Calculated properties

Cd4Cu2S5O in C2/m, at 10 GPa | DFT (PBEsol) | lattice constant a 5.341 Å | lattice constant b 13.67 Å | lattice constant c 5.350 Å | density 6.515 g/cm³ | mean distance to the nearest neighbour 2.256 Å | shortest distance from S to its first shell of neighbours 2.224 Å
monoclinic Hf2Ag2ZnF14 in #12 | r2SCAN meta-GGA | lattice constant a 8.956 Å | lattice constant b 6.630 Å | lattice constant c 9.056 Å | density 5.585 g/cm³ | mean distance to the nearest neighbour 2.018 Å | β of the conventional cell 91.17 °
monoclinic ordered InTe0.25S0.75 in #6 | r2SCAN meta-GGA | lattice constant a 4.902 Å | lattice constant b 4.087 Å | lattice constant c 10.91 Å | density 5.191 g/cm³ | mean distance to the nearest neighbour 2.577 Å
monoclinic CaMgAg2Au3 in #5 | r2SCAN meta-GGA | lattice constant a 5.391 Å | lattice constant b 10.08 Å | lattice constant c 5.632 Å | density 10.59 g/cm³ | mean distance to the nearest neighbour 2.807 Å | β of the conventional cell 116.8 °
orthorhombic ordered Ta0.5Nb0.5N in #25, ordered Pmm2 structure with 25% unlike-atom pairs | r2SCAN meta-GGA | lattice constant a 2.911 Å | lattice constant b 9.033 Å | lattice constant c 10.44 Å | density 10.96 g/cm³ | mean distance to the nearest neighbour 2.082 Å
tetragonal Zr3Cr2C2N3 in #107 | r2SCAN meta-GGA | lattice constant a 3.192 Å | lattice constant c 22.44 Å | density 6.447 g/cm³ | mean distance to the nearest neighbour 2.171 Å
hexagonal ScIn3C3 in #194 | DFT (PBEsol) | lattice constant a 3.642 Å | lattice constant c 18.47 Å | density 6.659 g/cm³ | mean distance to the nearest neighbour 2.265 Å
PdAu2 in C2/m, -3.6% uniaxial strain along [010] | r2SCAN meta-GGA | lattice constant a 9.129 Å | lattice constant b 3.926 Å | lattice constant c 5.839 Å | density 16.69 g/cm³ | mean distance to the nearest neighbour 2.825 Å | shortest distance from Pd to its first shell of neighbours 2.816 Å